compound, case, theory, remark, result
"clean, distorted cubic TaN(100) surface", "surface Ta atom (bonded to 5 N, and to Cl of the adsorbate; 0.5 Å below the adsorbate-free surface's top heavy atom; one of 3 alike) beside reacted PCl3 (split into P (on N and Ta) and 3 × Cl (on Ta)), coverage 0.65 per nm²", PBEsol ΔSCF on r²SCAN+rVV10 geometries, "its lab check passed, but had no case like this; the thin slab distorts; the surface is metastable, as it has a lower form; the slab is probably too thin, so it may be 0.4 eV off; other products may be lower", Ta 4f7/2 binding energy shift relative to the substrate peak 0.04 eV
p(2×2) asymmetric-dimer phase of clean Si0.5Ge0.5(100), "Ta atom (bonded to 5 Cl, and to Ge of the surface) of intact adsorbed TaCl5, coverage 0.82 per nm²", r²SCAN ΔSCF on r²SCAN+rVV10 geometries, "not checked against measurements; one random arrangement of the alloy; partly dissociated, with a bond stretched by over 18%; less sure, as electrons probably drifted into a level that the hole pulls down; less sure for a transition metal in a compound", Ta 4f7/2 BE shift from Ta with 5 bonded Cl neighbors in TaCl5 vapor -3.08 eV; Ta 4f7/2 final-state shift (screening part only) vs. Ta bonded to 5 Cl in TaCl5(g) -2.68 eV
hydroxylated h-La2O3(0001) with 10.0 OH nm⁻², "Ta atom (in C8H24N4Ta; bonded to 4 N, and to 2 O of the surface) of the adsorbed product of the step O-H* + Ta(NMe2)5 → O-Ta(NMe2)4* + HNMe2, coverage 0.83 per nm²", HSE06 ΔSCF on r²SCAN+rVV10 geometries, "not checked against measurements; one of several forms of this termination; the surface is metastable, as it has a lower form; the product may have lower forms; a little less sure, as it converged slowly; less sure for a transition metal in a compound", Ta 4f7/2 XPS shift relative to Ta bonded to 5 N in pentakis(dimethylamido)tantalum vapor -0.96 eV
AlN(10-10) (clean surface), "Ta atom (in C8H24N4Ta; bonded to 4 N, and to N of the surface) of reacted Ta(NMe2)5 (split into C8H24N4Ta (on Al and N) and C2H6N (on Al)), coverage 0.59 per nm²", r²SCAN ΔSCF on r²SCAN+rVV10 geometries, "not checked against measurements; other products may be lower; less sure, as electrons probably drifted into a level that the hole pulls down; less sure for a transition metal in a compound", Ta 4f7/2 XPS shift relative to Ta bonded to 5 N in pentakis(dimethylamido)tantalum vapor 1.64 eV; final-state (screening) part of the Ta 4f7/2 shift (relative to Ta bonded to 5 N in gaseous Ta(NMe2)5) -1.11 eV
NiAl(110) (clean surface), "Ta atom (in a molecule with no bond to the surface; bonded to 5 N) of intact adsorbed Ta(NMe2)5, coverage 1.08 per nm²", r²SCAN ΔSCF on r²SCAN+rVV10 geometries, "not checked against measurements; a charge-transfer final state, so the main line may lie higher; less sure for a transition metal in a compound", "core-level Ta 4f7/2 binding-energy shift (relative to Ta bonded to 5 N in gaseous Ta(NMe2)5, after adding the adsorbate-free surface's work function) -0.28 eV; final-state (screening) part of the Ta 4f7/2 shift (relative to Ta bonded to 5 N in gaseous Ta(NMe2)5, after adding the adsorbate-free surface's work function) -1.07 eV"
"hydroxylated α-Al2O3(0001), with 15.3 bridging OH per nm²", "Ta atom (bonded to 5 O, and to O of the surface) of intact adsorbed Ta(OEt)5, coverage 0.73 per nm²", r²SCAN ΔSCF on r²SCAN+rVV10 geometries, not checked against measurements; less sure for a transition metal in a compound, core-level Ta 4f7/2 binding-energy shift (relative to Ta bonded to 5 O in gaseous Ta(OEt)5) -0.57 eV; initial-state part of the Ta 4f7/2 shift (relative to Ta bonded to 5 O in gaseous Ta(OEt)5) 0.33 eV; final-state (screening) part of the Ta 4f7/2 shift (relative to Ta bonded to 5 O in gaseous Ta(OEt)5) -0.90 eV
amorphous Ta2O5 with a surface OH density of 4.7 nm⁻², "Ta atom (in C6H18N3Ta; bonded to 3 N, and to 2 O of the surface) of the adsorbed product of the step O-H* + O-Ta(NMe2)4* → (O)2Ta(NMe2)3* + HNMe2 (earlier: Ta(NMe2)5 binds at O-H and loses NMe2 as HNMe2), coverage 0.79 per nm²", PBEsol ΔSCF on r²SCAN+rVV10 geometries, "its lab check passed, but had no case like this; one small patch, and a learned potential made the glass; the surface is metastable, as it has a lower form; the product may have lower forms; less sure for a transition metal in a compound", Ta 4f7/2 binding energy shift relative to the substrate peak -0.74 eV
amorphous HfO2 with 6.7 OH per nm², "Ta atom (in C12H29N3Ta; bonded to 3 N, and to 2 O of the surface) of the adsorbed product of the step O-H* + Ta(NtBu)(NEt2)3 → O-Ta(NtBu)(NEt2)2* + HNEt2, coverage 0.84 per nm²", PBEsol ΔSCF on r²SCAN+rVV10 geometries, "not checked against measurements; one small patch, and a learned potential made the glass; the product may have lower forms; less sure for a transition metal in a compound", core-level Ta 4f7/2 binding-energy shift (relative to Ta bonded to 4 N in gaseous Ta(NtBu)(NEt2)3) -0.34 eV